Computed values

Q: What does LAK with a full core hole on r2SCAN geometries give for the O atom (of those within 4 Å) whose 1s level changes most at an O vacancy (charge 0) in amorphous InGaZnO4 (remark: such values missed their lab check; a learned potential made the glass; some sites may ionize in a larger cell; some sites include a lasting rearrangement of the glass)?
A: The average centre of mass of the K-edge X-ray absorption spectra of the 4 oxygen atoms bound to 1 In and 2 Ga, taken between 528 and 548 eV with 1 eV broadening on an energy axis calibrated to the measured ZnO peak is 538.63 eV, the centroid of the O K-edge X-ray absorption spectrum between 528 and 548 eV, broadened by 1 eV, aligned to the experimental peak of ZnO and averaged over the 7 sites where O is coordinated by 1 In, 1 Ga and 1 Zn is 538.40 eV, the centroid of the O K-edge X-ray absorption spectrum between 528 and 548 eV, broadened by 1 eV, aligned to the experimental peak of ZnO and averaged over the 5 sites where O is coordinated by 1 In, 1 Ga and 2 Zn is 538.44 eV, the average centre of mass of the K-edge X-ray absorption spectra of the 4 oxygen atoms bound to 1 In and 3 Zn, taken between 528 and 548 eV with 1 eV broadening on an energy axis calibrated to the measured ZnO peak is 538.22 eV, the O K-edge XAS onset shift vs. the same atom without the defect (mean of 64 sites) is -0.24 eV and the lowest value over 64 sites of the oxygen K-edge X-ray absorption onset shift, referenced to the same atom without the defect is -1.08 eV.